Computed values

According to HSE06 hybrid DFT, the N_C-Oᵢ complex in 4H-silicon carbide (4H polytype, charge 0, spin 1/2, on the quasi-cubic site of C, about Cs symmetry, nucleus: Si with 1 N at 1.81 Å and 3 C at 1.87 Å, 2.73 Å from the atom with the most spin) (remark: this charge is never the stable one; rough, as it's sensitive to the k-mesh; the isotropic part lacks core polarization) has an isotropic ²⁹Si hyperfine coupling a of -9.43 MHz and an axial ²⁹Si hyperfine coupling b (A∥ = a + 2b) of -3.02 MHz.

According to PBEsol on HSE06 geometries, a Feᵢ center in β-silicon nitride (charge +2, spin 2, about Ci symmetry, nucleus: Si with 4 N at 1.72 to 1.78 Å, 3.47 Å from the atom with the most spin, mean of 2 alike, the 3rd highest in isotropic coupling's size of 3 such) (remark: the isotropic part lacks core polarization) has an isotropic ²⁹Si hyperfine coupling a of -0.21 MHz and an axial ²⁹Si hyperfine coupling b (A∥ = a + 2b) of -0.33 MHz.

According to PBEsol on HSE06 geometries, the Ga_Si-Zn_Si complex in Si (silicon) (charge 0, spin 1/2, about Cs symmetry, nucleus: Si with 3 Si at 2.32 to 2.36 Å and 1 Zn at 2.39 Å, with the most spin, mean of 2 alike) (remark: probably depends on the cell's size; the isotropic part lacks core polarization) has an isotropic ²⁹Si hyperfine coupling a of -26.9 MHz and an axial ²⁹Si hyperfine coupling b (A∥ = a + 2b) of -11.5 MHz.

At the r2SCAN on HSE06 geometries level, N on O's site in α-quartz SiO2 [P3221] (charge +1, spin 1, about C1 symmetry, nucleus: Si with 3 O at 1.58 to 1.59 Å and 1 N at 1.80 Å, 1.8 Å from the atom with the most spin) (remark: HSE06, which gave the structure, may spread the hole too far; the isotropic part lacks core polarization) shows an isotropic ²⁹Si hyperfine coupling a of 25.9 MHz and an axial ²⁹Si hyperfine coupling b (A∥ = a + 2b) of -0.57 MHz.